Computed values

Calculations on the reaction O-Ga(NMe2)2* + H → O-Ga(NMe2)(NMeCH2)* + H2 (hydrogen abstraction by a radical; following O-H* + Ga(NMe2)3 → O-Ga(NMe2)2* + HNMe2; the grafted Ga is bonded to one O and one OH of the surface) on hydroxylated (101) surface of α-cristobalite SiO2, 4.9 OH nm⁻², all single silanols (lateral cell area of 1.63 nm²) with r2SCAN+rVV10 (remark: not checked against measurements) yield a transition-state energy relative to the adsorbed state of 0.02 eV, a relative energy of the transition state (zero = separated reactants) of -0.06 eV and a reverse barrier from the adsorbed products of 0.54 eV.
With HSE06 on r2SCAN geometries, we obtain for an O atom (bonded to 2 In, 1 Ga and 1 Zn at 1.99 to 2.24 Å) in amorphous 3:2:1 indium-gallium-zinc oxide (melt-quench model no. 4, without defects) (remark: such values missed their lab check; a learned potential made the glass) a ¹⁷O NMR quadrupolar coupling parameter C_Q of 2.27 MHz.